1. YCd₃ (Fm3̄m): r2SCAN Y 4d PDOS at E_F (states/eV/Y atom) 0.66, Cd 4d PDOS at E_F (states/eV/Cd atom) 0.008